Calculated properties

[PBEsol] tetragonal hafnium oxide: net moment = 0.0 μB/atom